Computed values

* Ni4 Sc1 Si1(100) slab (space group Cmmm), NM calculation: DFT-r2SCAN surface energy 2.14 J/m²
* corundum-type gallium oxide(01-15) slab: DFT-r2SCAN surface energy 1.56 J/m²
* As2 Ca4 S1(100) slab (space group I-42d): DFT-r2SCAN (remark: may be polar) surface energy 1.00 J/m²
* Ca2 Ni6 P5(001) slab (space group I4/mmm), NM calculation: DFT-r2SCAN surface energy 1.16 J/m²
* MnFe5 (space group P4/mmm), (210) surface: DFT-r2SCAN surface energy 2.35 J/m²
* Ca1 Ni5(20-21) slab (space group P6/mmm): DFT-r2SCAN surface energy 1.80 J/m²
* Gd1 Ni7 O12(301) slab (space group Im-3): DFT-r2SCAN surface energy 1.78 J/m²
* O3 Pd1 Sr2(001) slab (space group Immm): r²SCAN+rVV10 surface energy 0.89 J/m²